Computed values

At the r2SCAN level, a Mo-on-Ta substitution in cubic TaV4Cr (F-43m, No. 216) (1 in 4) shows a near-Fermi-level density of states (DOS, window half-width ≈ 0.4 eV) of 0.601 states/eV per atom.

At the r2SCAN+SOC level, Bi substituting for Mg in MgCu3S2Se2 (P3m1) (1 in 4) shows a near-Fermi-level density of states (DOS, window half-width ≈ 0.4 eV) of 0.579 states/eV per atom.

At the r2SCAN level, neutral O at an interstitial site in TiSi2-type titanium digermanide (36-atom cell) shows a near-Fermi-level density of states (DOS, window half-width ≈ 0.4 eV) of 0.365 states/eV per atom.

At the PBE+D3(BJ) level, trigonal Au3Sb4Sn2 (P-3m1, No. 164) shows a near-Fermi-level density of states (DOS, window half-width ≈ 0.4 eV) of 0.365 states/eV per atom.

According to AM05, rhombohedral PbGeCSi (R3m, No. 160) has a near-Fermi-level density of states (DOS, window half-width ≈ 0.4 eV) of 0.095 states/eV per atom.

According to LAK, hexagonal AgAl4 (P-6m2, No. 187) has a near-Fermi-level density of states (DOS, window half-width ≈ 0.4 eV) of 0.341 states/eV per atom.

At the PBEsol level, a Ge-on-Sb substitution (next to 1 Al and 3 Ga) in rhombohedral ordered Ga0.5Al0.5P0.5Sb0.5 (R3m, No. 160) (1 in 8) shows a near-Fermi-level density of states (DOS, window half-width ≈ 0.4 eV) of 0.088 states/eV per atom.

At the r2SCAN level, neutral antisite Hf on the Pt sublattice in trigonal HfPtSe4 (P-3m1, No. 164) (24-atom cell) shows a near-Fermi-level density of states (DOS, window half-width ≈ 0.4 eV) of 0.077 states/eV per atom.

At the vdW-DF-cx level, a Bi-on-Ta substitution in 1T-tantalum disulphide (P-3m1, No. 164) (11.1% Bi) (remark: doubtful: the cells may differ in a second way, such as a distortion that only some of them made, so their differences needn't come from the stated change) shows a near-Fermi-level density of states (DOS, window half-width ≈ 0.4 eV) of 0.315 states/eV per atom.

According to LDA+SOC, a Sn-on-Sb substitution (site 2 of 3) in trigonal In6PSb5 (P-3m1, No. 164) (20% Sn) (remark: doubtful: the k-mesh, or the interpolation on it, may be too coarse) has a near-Fermi-level density of states (DOS, window half-width ≈ 0.4 eV) of 0.535 states/eV per atom.

According to LDA, a Ta-on-Nb substitution (site 1 of 2) in orthorhombic ordered NbW0.5Mo0.5S4 (Pmm2, No. 25) (1 in 8) has a near-Fermi-level density of states (DOS, window half-width ≈ 0.4 eV) of 0.427 states/eV per atom.

At the PBE level, a F-on-N substitution in hexagonal Ti2NBr (P-6m2, No. 187) (under -1% of biaxial strain in the (0001) plane (on the ordered crystal's own axes), 1 in 9) shows a near-Fermi-level density of states (DOS, window half-width ≈ 0.4 eV) of 0.603 states/eV per atom.

At the RPBE level, rutile chromium(IV) oxide (P4_2/mnm, No. 136) shows a near-Fermi-level density of states (DOS, window half-width ≈ 0.4 eV) of 0.295 states/eV per atom, a spin polarization ratio near the Fermi energy of 99.92 % and a maximum local spin moment of 2.102 μB.

According to LDA, SnGe3 (P3m1) has a near-Fermi-level density of states (DOS, window half-width ≈ 0.4 eV) of 0.116 states/eV per atom.

According to LDA, a neutral Sn-on-Si antisite (next to 2 C) in SnSi3CGe3 (Pmm2) (32-atom cell) has a near-Fermi-level density of states (DOS, window half-width ≈ 0.4 eV) of 0.165 states/eV per atom.

At the r2SCAN level, a C-on-B substitution in orthorhombic FeCoB (Ima2, No. 46) (25% C) shows a near-Fermi-level density of states (DOS, window half-width ≈ 0.4 eV) of 0.525 states/eV per atom, a spin polarization ratio near the Fermi energy of -50.23 %, a net magnetic moment of the simulation cell (spin only) of 14.21 μB and a maximum local spin moment of 2.382 μB.